Crystal, Space group, System, Functional, Remark, ¹⁷O Fermi contact term [MHz], Electron–nuclear dipolar coupling constant T for ¹⁷O (A∥ = A_iso + 2T) [MHz], Nuclear quadrupole coupling constant of ¹⁷O [MHz], Spin-up minus spin-down electron count in the atom's Voronoi cell [electrons]
monoclinic zirconia, P21/c, "oxygen-site chlorine paired with an interstitial hydrogen atom, charge +1, spin 1/2, on the O site with 3 Zr at a mean 2.09 Å, about C1 symmetry, nucleus: O with 4 Zr at 2.14 to 2.27 Å, 2.2 Å from the atom with the most spin", PBEsol on HSE06 geometries, this charge is never the stable one, 2.32, -2.50, -0.75, 0.030
baddeleyite-type hafnium oxide, -, "hafnium-site magnesium paired with an interstitial copper atom, charge +2, spin 1/2, about C1 symmetry, nucleus: O with 3 Hf at 2.05 to 2.14 Å, 2.64 Å from the atom with the most spin", DD-PBE0 on HSE06 geometries, -, -11.1, -14.6, -1.30, 0.084